Within DFT (PBE), monoclinic PN₂H [C2] is found to have an average volume per atom of 14.5 Å³ per atom.
Within r2SCAN meta-GGA, tetragonal Sc₂NiAl₄Si₂ [I4/mmm] is found to have a formation energy from the elements of -0.60 eV per atom.
Within DFT (PBE), hexagonal YPd₂Al₃ [P6/mmm] is found to have a magnetic moment of 0.00 Bohr magnetons per atom.
Within r2SCAN+rVV10, In2ZrBr6 [P-31c] (no spin) is found to have an average volume per atom of 35.4 Å³ per atom.
Within a test of r2SCAN+U+rVV10's magnetic order (no splitting calculated), Na2TiCl4 [Pbam] is found to have an average altermagnetic spin splitting (HSE06) of 0.000 eV.
trigonal Be₈O₂N₃F₃ [P3̄m1] was studied in r2SCAN+rVV10, where its ρ equals 2.90 g/cm3, its energy above the convex hull of competing phases equals 26 meV atom⁻¹ and its crystal binding energy relative to isolated atoms equals 5.68 eV per atom.
triclinic K₂P₄O₁₁ [P1] was studied in r2SCAN meta-GGA, where its average volume per atom equals 15.8 Å³ per atom.
KYVO4 [P4/nmm] was studied in a learned potential, which relaxed it where DFT didn't, where its average atomic volume at the MLIP-relaxed geometry equals 13.23 Å³ per atom, its energy of formation from structural optimisation using only a machine-learning force field equals -2.968 eV per atom and its ML-potential energy above competing phases at the potential's own optimised structure equals 56 meV atom⁻¹.
Within DFT (PBE), monoclinic Ti₂TaC₂ [C2/m] is found to have a ρ of 8.04 g/cm3, an energy above the convex hull of competing phases of -35 meV atom⁻¹, a crystal binding energy relative to isolated atoms of 7.66 eV per atom and a density of states at the Fermi level of 0.29 per eV per atom.
Within DFT (PBE), cubic BaSr(O₂)₃ [Pm3̄] is found to have a largest local moment of 0.22 μB, a volume magnetization μ_0M of 0.19 T, a magnitude of the spin polarisation of the Fermi-level density of states of 100 % and an energy advantage of parallel spin alignment over the best alternative arrangement of 8 meV per magnetic atom.
B2 CaO was studied in HSE06 hybrid DFT, where its calculated lowest direct bandgap equals 4.82 eV. Experimentally, CaO (phase not stated) has a smallest direct gap of 6.93 eV (85 K, from exciton states).
rhombohedral Rb₂NdScSe₄ [R3̄m] was studied in r2SCAN+rVV10 (remark: 4f levels left out), where its calculated lowest direct bandgap equals 2.20 eV.